Calculated properties

| Compound | Space group | Case | Theory | Remark | Result | observed |
|---|---|---|---|---|---|---|
| AgPdZn2 | P4/mmm, No. 123 | - | PET-OMAD-S (machine-learned potential) | doubtful: it relaxed to a cell whose proportions differ from the given one's by over 8% | lowest q = 0 optical phonon frequency ν_opt (minus sign if imaginary) 109.8 cm^-1 | - |
| rhodium(III) bromide (RhBr3) | C2/m, No. 12 | at 1 GPa | rVV10 | - | lowest q = 0 optical phonon frequency ν_opt (minus sign if imaginary) 71.80 cm^-1 | - |
| Cd4ZnSTe4 | R3m, No. 160 | -1.5% biaxial strain in the (11-20) plane | r2SCAN | - | lowest q = 0 optical phonon frequency ν_opt (minus sign if imaginary) 21.06 cm^-1 | - |
| Mg4SSe3 | Pm-3m, No. 221 | at 6 GPa | r2SCAN | - | lowest q = 0 optical phonon frequency ν_opt (minus sign if imaginary) 79.31 cm^-1; κl,avg (300 K) 15.86 W/mK; mean κ_lat of the monoisotopic crystal at T = 300 K 16.41 W/mK | - |
| Rb5HBr3F | Cm | - | PBEsol | - | lowest q = 0 optical phonon frequency ν_opt (minus sign if imaginary) 28.71 cm^-1; direction-averaged optical dielectric constant 2.592; directionally averaged long-wavelength refractive index 1.610 | - |
| Sn7Ge3PbSi | P3m1 | at 3 GPa | PET-OMat-S (machine-learned potential) | - | lowest q = 0 optical phonon frequency ν_opt (minus sign if imaginary) 20.63 cm^-1 | - |
| Ta2Sn | I4/mmm, No. 139 | - | MACE-MPA-0 (machine-learned potential) | - | lowest q = 0 optical phonon frequency ν_opt (minus sign if imaginary) 111.9 cm^-1 | - |
| C15 TiCo2 | Fd-3m | +1% biaxial strain in the (110) plane | PET-MAD-S 1.6 (machine-learned potential) | - | lowest q = 0 optical phonon frequency ν_opt (minus sign if imaginary) 29.94 cm^-1 | - |
| InGa2AlAs4 | R3m | - | r2SCAN | - | lowest q = 0 optical phonon frequency ν_opt (minus sign if imaginary) 43.20 cm^-1 | - |
| argutite (germanium dioxide) | - | +3% shear strain between [001] and [110] | HSE12s | - | lowest q = 0 optical phonon frequency ν_opt (minus sign if imaginary) 181.0 cm^-1 | - |
| PtN2O2 | R-3m | +3% biaxial strain in the (0001) plane | r2SCAN+D3(BJ) | - | lowest q = 0 optical phonon frequency ν_opt (minus sign if imaginary) 64.17 cm^-1 | - |
| Ta3NbW2Ru2 | Pmm2, No. 25 | - | PBEsol | - | lowest q = 0 optical phonon frequency ν_opt (minus sign if imaginary) 101.5 cm^-1; EPC constant λ 0.233; average distance an electron travels between collisions at 300 K 13.96 nm | - |
| Cd3ZnS2Te2 | Pmm2, No. 25 | - | r2SCAN | - | lowest q = 0 optical phonon frequency ν_opt (minus sign if imaginary) 31.15 cm^-1 | - |
| LiAgB2Se4 | I-4, No. 82 | - | HSE06 | - | lowest q = 0 optical phonon frequency ν_opt (minus sign if imaginary) 59.58 cm^-1 | - |
| AlBNP | P3m1, No. 156 | -3% uniaxial strain along [1-100] | r2SCAN | - | lowest q = 0 optical phonon frequency ν_opt (minus sign if imaginary) 192.4 cm^-1; κl,avg (300 K) 233.2 W/mK; phonon thermal conductivity perpendicular to the c-axis at 300 K 275.7 W/mK; κL,c(300 K) 148.2 W/mK; mean κ_lat of the monoisotopic crystal at T = 300 K 239.4 W/mK | - |
| wurtzite GaP | P63mc | - | r2SCAN+D4 | - | lowest q = 0 optical phonon frequency ν_opt (minus sign if imaginary) 80.84 cm^-1; direction-averaged optical dielectric constant 9.143; directionally averaged long-wavelength refractive index 3.024 | GaP (F-43m): electronic permittivity = 9.1 (300 K), refractive index = 3.31 |